DFT results

NiAg [P4/mmm] (on the lattice of NiCu) was studied in GGA-PBE, where its nearest-neighbor distance averaged over all atoms equals 2.506 angstrom and its average distance from the Ag site to its 12 nearest neighbors equals 2.522 angstrom. Within GGA-PBEsol, CoNi3Ge2Si2 [Pm] (shear strain of +4.5% between the [001] and [010] directions) is found to have a nearest-neighbor distance averaged over all atoms of 2.279 angstrom, a d_min(Co–first shell) of 2.243 angstrom and a longest Co–X distance (X = first-shell neighbor) of 2.809 angstrom. Within GGA-PBEsol, NdOF [R-3m] (on the lattice of GdOF) is found to have a nearest-neighbor distance averaged over all atoms of 2.345 angstrom and an average distance from the Nd site to its 8 nearest neighbors of 2.371 angstrom. Within LDA, Lu2SiGe [Pmn21] (at the lattice parameters of Ce2SiGe) is found to have a nearest-neighbor distance averaged over all atoms of 2.773 angstrom and an average distance from the Lu site to its 7 nearest neighbors of 3.046 angstrom. SrCaTi2O6 [P4/mmm] (at the lattice parameters of SrCaHf2O6) was studied in GGA-PBE, where its nearest-neighbor distance averaged over all atoms equals 2.224 angstrom and its average distance from the Ti site to its 6 nearest neighbors equals 2.066 angstrom. NaInO2 [C2/m] (on the lattice of NaFeO2) was studied in GGA-PBE, where its nearest-neighbor distance averaged over all atoms equals 2.176 angstrom and its average distance from the In site to its 6 nearest neighbors equals 2.154 angstrom. Within GGA-PBEsol, Al2PBi [R3m] (at the lattice parameters of Al2PSb) is found to have a nearest-neighbor distance averaged over all atoms of 2.436 angstrom and an average distance from the Bi site to its 4 nearest neighbors of 2.631 angstrom. Within GGA-PBE, a 2D slab of HfSnS2Se2 (εxx = +1.5%, other strain components zero, x ∥ shortest lattice vector) is found to have a nearest-neighbor distance averaged over all atoms of 2.597 angstrom, a geometric thickness (center to center of the outermost atoms) of 3.068 angstrom, a d_min(Sn–first shell) of 2.635 angstrom and a longest Sn–X distance (X = first-shell neighbor) of 2.799 angstrom. Within GGA-PBEsol, Ge3SiC [R3m] (-3% [0001] uniaxial strain, lateral dimensions fixed) is found to have a nearest-neighbor distance averaged over all atoms of 2.141 angstrom, a d_min(Ge–first shell) of 1.957 angstrom and a longest Ge–X distance (X = first-shell neighbor) of 2.387 angstrom. Within rev-vdW-DF2, PbGeSSe [Pm] (+2.4% (001) biaxial strain, out-of-plane dimension fixed) is found to have a nearest-neighbor distance averaged over all atoms of 2.646 angstrom, a d_min(Se–first shell) of 2.603 angstrom and a longest Se–X distance (X = first-shell neighbor) of 3.257 angstrom. antiperovskite Co3AlC (shear strain of +3% between the [110] and [001] directions) was studied in GGA-PBEsol, where its nearest-neighbor distance averaged over all atoms equals 1.987 angstrom, its d_min(C–first shell) equals 1.840 angstrom and its longest C–X distance (X = first-shell neighbor) equals 1.840 angstrom. Within GGA-PBEsol, Pt7Li [Fm-3m] (at the lattice parameters of Pt7Cu) is found to have a nearest-neighbor distance averaged over all atoms of 2.745 angstrom and an average distance from the Li site to its 12 nearest neighbors of 2.745 angstrom.